Calculated properties

When NH2NH adsorbed on Ru(0001) precovered with 1.3 dmbd per nm² (1.59 nm² cell, dmbd: 2,3-dimethylbutadiene) is calculated with rev-vdW-DF2, the Bader charge on the adsorbate (net) is -0.30 e, the work function change upon adsorption, ΔΦ is -0.37 eV and the highest harmonic wavenumber of the adsorbate is 3353 cm^-1.

When CH₂C(CH)N_ads on molybdenum (111) is calculated with rev-vdW-DF2, the Bader charge on the adsorbate (net) is -1.89 e, the adsorption-induced work function change at a coverage of one adsorbate per 1.2 nm² is -0.24 eV and the highest harmonic wavenumber of the adsorbate is 3003 cm^-1.

When PEt3 adsorbed on α-cristobalite SiO2(101) with 4.9 single silanols per nm² (coverage 0.61 per nm², intact) is calculated with r2SCAN+rVV10, the Bader charge on the adsorbate (net, positive for electron loss) is 0.12 e and the E_vac(after adsorption) − E_vac(before adsorption) is -0.49 eV.